crystal; symmetry; case; theory; remark; result
Ba3ZrTi2O9; Amm2; -1% biaxial strain in the (001) plane; DFT (PBEsol); -; "energy difference ΔE with respect to the unstrained lattice 2.965 meV/atom; mean in-plane stress (negative in compression) -3.611 GPa"
GeSi3C6; Cm; (010) in-plane biaxial strain of -2.4%; DFT (r2SCAN); doubtful; energy difference ΔE with respect to the unstrained lattice 18.45 meV/atom
Mg3Zn5O8; Pm; -1% uniaxial deformation along [001]; rigid-ion Morse (force field); -; "energy difference ΔE with respect to the unstrained lattice 0.375 meV/atom; uniaxial stress σ (positive in tension) -1.012 GPa"
In4PAs2Sb; Amm2; +0.8% uniaxial deformation along [010]; MACE-MPA-0 (machine-learned potential); -; "energy difference ΔE with respect to the unstrained lattice 0.307 meV/atom; uniaxial stress σ (positive in tension) 0.402 GPa"
Sr2HgB2O6; R-3m; -3% biaxial strain in the (0001) plane; DFT (r2SCAN); -; "energy difference ΔE with respect to the unstrained lattice 20.27 meV/atom; mean in-plane stress (negative in compression) -8.329 GPa"
AsI3; R-3; +1.6% uniaxial deformation along [1-100]; r²SCAN+D3(BJ); -; "energy difference ΔE with respect to the unstrained lattice 0.595 meV/atom; uniaxial stress σ (positive in tension) 0.316 GPa"
Y2InGaO6; P-6m2; (10-10) in-plane biaxial strain of -1%; SevenNet-0 (machine-learned potential); -; "energy difference ΔE with respect to the unstrained lattice 1.711 meV/atom; mean in-plane stress (negative in compression) -2.005 GPa"
Ge5SiN8; Pm; uniaxial ε_[010] = +1%, ε_⊥ = 0; DFT (PBEsol); -; "energy difference ΔE with respect to the unstrained lattice 1.531 meV/atom; uniaxial stress σ (positive in tension) 4.145 GPa"
FePtNi2; Pmm2; (001) in-plane biaxial strain of -4.5%; SevenNet-0 (machine-learned potential); -; "energy difference ΔE with respect to the unstrained lattice 28.34 meV/atom; mean in-plane stress (negative in compression) -7.568 GPa"
BeGa2O4; P2_1/m; (001) in-plane biaxial strain of +3.6%; WC; -; "energy difference ΔE with respect to the unstrained lattice 17.77 meV/atom; mean in-plane stress (negative in compression) 6.676 GPa"
quartz (SiO2); P3_121; (11-20) in-plane biaxial strain of +3%, no out-of-plane cell relaxation; PET-OMat-S (machine-learned potential); -; "energy difference ΔE with respect to the unstrained lattice 7.786 meV/atom; mean in-plane stress (negative in compression) 3.230 GPa"
PbSnS2; R-3m; (11-20) in-plane biaxial strain of +1.5%; DFT (PBEsol); -; "energy difference ΔE with respect to the unstrained lattice 3.639 meV/atom; mean in-plane stress (negative in compression) 1.590 GPa"